DFT results

ZrS2 (P-3m1) / GW (G0W0 from PBE) / theoretical band gap E_g 1.51 eV; vs experiment: band gap = 1.82 eV
In6TeSSe4, 2D slab, uniaxial strain of +3.2% in the sheet plane, transverse to the shortest primitive vector, no Poisson relaxation / r²SCAN (remark: doubtful) / EA 4.39 eV
PtIr (No. 166) / LDA / electronic density of states near the Fermi level (within about 0.2 eV) 1.302 states/eV per atom / average electron speed at the Fermi level 4.980 10⁵ m/s
SnCO4 (No. 125) / LDA / electronic density of states near the Fermi level (within about 0.4 eV) 0.061 states/eV per atom
AlGa4P4As (No. 160) / PBEsol / harmonic average of the effective mass of holes over crystal directions 0.217 mₑ
Ga2Li2SeTe3 (No. 42) / rev-vdW-DF2 (remark: doubtful: the gap is so narrow that the bands may be crossed or inverted) / theoretical minimum vertical band gap 0.270 eV
CdZn3S4 (P3m1) / PBEsol / unit-cell parameter a 3.858 angstrom / lattice parameter c 25.49 angstrom / D_calc 4.415 g/cm³ / average nearest-neighbor distance 2.339 angstrom / minimum first-shell coordination distance d_min of S 2.308 angstrom / longest center-to-vertex distance in the S coordination polyhedron 2.508 angstrom
Sc2BiAlO6 (P-6m2) / r²SCAN0 / theoretical minimum vertical band gap 4.122 eV
In2Cu2AgNi (No. 187) / PET-OMat-S (machine-learned potential) / formation energy from the elements 0.10 eV per atom
ordered Ge0.5Si0.5O2 (No. 216) / r²SCAN / theoretical band gap E_g 4.84 eV
Ni2PdCoSi8 (No. 8), pressure: 3 GPa / r²SCAN / electronic density of states near the Fermi level (within about 0.4 eV) 0.177 states/eV per atom
ZnO (No. 194) / PBE+D3(BJ) (remark: doubtful) / mean clamped-ion dielectric constant 5.413; vs experiment: ZnO (P63mc): electronic permittivity = 3.7